Calculated properties

Calculations on the (100) surface of Nb$_{2}$C (space group Pnma) (10.9 Å thick) with PET-MAD-S 1.6 (machine-learned potential) yield an E$_{surf}$ of 3.19 J/m².
Calculations on the (010) surface of Nb$_{2}$O$_{5}$ (space group Pmmn) (12.9 Å thick) with DFT (PBEsol) yield an E$_{surf}$ of 0.72 J/m².